Computed values

According to r²SCAN, the (110) surface plane of tetragonal Al4 Cu1 Ni2 Pt1 [P4mm, #99] (10.3 Å slab) has a specific surface energy of 1.41 J/m2.
At the HSE level, the (010) surface plane of monoclinic Ga1 In2 P2 Sb1 [Cm, #8] (4.2 Å slab) shows a specific surface energy of 0.43 J/m2.
According to GGA-PBEsol, the (11-20) surface of LaYCu2O4 [P-3m1] (5.5 Å film) has a specific surface energy of 0.90 J/m2.
At the GGA-PBEsol level, the (001) surface plane of orthorhombic Ge1 Ni3 [Pmmn, #59] (8.6 Å slab) shows a specific surface energy of 1.74 J/m2.
At the HISS+SOC level, the (010) surface plane of monoclinic Ag2 Cd1 S3 Se1 Si1 [Cm, #8] (11.7 Å slab) (remark: doubtful: it includes the strain energy of another functional's geometry) shows a specific surface energy of 0.42 J/m2.
According to vdW-DF2, the (001) surface plane of monoclinic Se4 Sn3 [C2/m, #12] (18.6 Å slab) (remark: doubtful: it includes the strain energy of another functional's geometry) has a specific surface energy of 0.42 J/m2.
At the GGA-PBEsol level, the (100) surface plane of tetragonal Co1 Hf1 Si2 Zr1 [I4̄m2, #119] (7.6 Å slab) shows a specific surface energy of 1.76 J/m2.
According to r²SCAN, the (100) surface of Cd5HgTe6 [C2] (13.8 Å film) has a specific surface energy of 0.28 J/m2.
According to mBEEF, the (101̄1) surface plane of rhombohedral potassium trifluorostannate(II) (KSnF₃) [R3̄, #148] (21.4 Å slab) (remark: doubtful: it includes the strain energy of another functional's geometry) has a specific surface energy of 0.30 J/m2.
According to PET-OMat-S (machine-learned potential), the (110) surface of TiIr8 [I4/mmm] (23.0 Å film) has a specific surface energy of 2.59 J/m2.
According to LDA, the (101) surface plane of tetragonal Cu2 Pd1 Sc2 [I4/mmm, #139] (9.6 Å slab) (remark: doubtful: it includes the strain energy of another functional's geometry) has a specific surface energy of 1.98 J/m2.
At the vdW-DF3-opt1 level, the (100) surface plane of monoclinic Al1 Cu3 Pt4 [C2/m, #12] (9.9 Å slab) (remark: doubtful: it includes the strain energy of another functional's geometry) shows a specific surface energy of 2.12 J/m2.
According to MACE-MPA-0 (machine-learned potential), the (010) surface plane of monoclinic C4 Hf1 Mo1 Nb2 [C2/m, #12] (6.3 Å slab) has a specific surface energy of 2.53 J/m2.
According to GGA-PBEsol, the (112̄0) surface plane of hexagonal Mg1 Pb1 S1 Se1 [P6̄m2, #187] (7.9 Å slab) has a specific surface energy of 0.34 J/m2.
At the r2SCAN+D3(BJ)-ATM+SOC level, the (001) surface plane of orthorhombic In1 Pt4 [Imma, #74] (20.8 Å slab) (remark: doubtful: it includes the strain energy of another functional's geometry) shows a specific surface energy of 2.00 J/m2.
At the HSE level, the (001) surface plane of orthorhombic Ca3 Ir2 Zn3 [Cmcm, #63] (14.8 Å slab) (remark: doubtful: it includes the strain energy of another functional's geometry) shows a specific surface energy of 0.80 J/m2.